{"formula": "praseodymium chromium boride PrCrB₄", "sg": "Pbam, #55", "case": "(010) surface plane, outermost layer 2 B, subsurface Pr", "xc": "r2SCAN", "remark": "4f moments left out", "magnetic moment within the atomic spheres of the uppermost Cr atoms [μB]": 1.65}
{"formula": "Mn2GeS4", "sg": "Pnma", "case": "(010) surface, ending in MnGeS2 over S, from the bulk band edges", "xc": "r2SCAN", "E_vac − E_CBM [eV]": 4.31}
{"formula": "lanthanum tantalum oxide LaTa₃O₉", "sg": "Pnma, #62", "case": "Va_O, 8d: 0.03, 0.03, 0.16", "xc": "HSE06", "(2+/0) defect level above the top of the valence band [eV]": 3.70, "(2+/0) defect level below the bottom of the conduction band [eV]": 0.59}
{"formula": "diamond-cubic Ge", "sg": "Fd-3m", "case": "Zr on Ge's site", "xc": "r2SCAN with HSE06 band edges", "remark": "further charges may be stable", "number of unpaired electrons per defect of charge 0": 0.00, "number of unpaired electrons per defect of charge -1": 1}
{"formula": "magnesium cadmium zinc oxide Mg₆CdZnO₈", "sg": "P4/mmm, #123", "case": "Va_O, crystallographic site 2f, (x, y, z) = (0, 0.5, 0)", "xc": "r2SCAN with HSE06 band edges", "remark": "further charges may be stable", "zero-phonon line (ZPL) for electron capture at q = +1 [eV]": 2.07, "relaxation energy E_rel (electron capture, initial charge +1) [eV]": 1.02, "avg. phonon energy (e⁻ capture at q = +1) [meV]": 47, "lower-bound Huang-Rhys factor for capture of an electron by the defect with charge +1": 21.6, "classical ΔE_b for nonradiative electron capture at charge +1 [eV]": 0.28, "emission peak energy for radiative electron capture in charge state +1 [eV]": 1.06}
{"formula": "Sr₃GeO₅", "sg": "P4/ncc, #130", "case": "Geᵢ", "xc": "HSE06", "(4+/2+) defect level above the top of the valence band [eV]": 1.49, "(4+/2+) defect level below the bottom of the conduction band [eV]": 3.14, "(2+/0) defect level above the top of the valence band [eV]": 2.82, "(2+/0) defect level below the bottom of the conduction band [eV]": 1.81, "acceptor ionization energy (0/−) [eV]": 3.99, "(0/−) defect level below the bottom of the conduction band [eV]": 0.63}
{"formula": "4H-carborundum", "sg": "P6₃mc, #186", "case": "Al_Si-Va_C pair", "xc": "HSE06", "remark": "shallow levels aren't counted", "q_max (most positive stable charge) [e]": 1, "lowest stable net charge [e]": -2}
{"formula": "Ba2YAg5S6", "sg": "C2/m", "case": "neutral Y vacancy, Y-rich", "xc": "r2SCAN", "energy of formation [eV]": 8.08}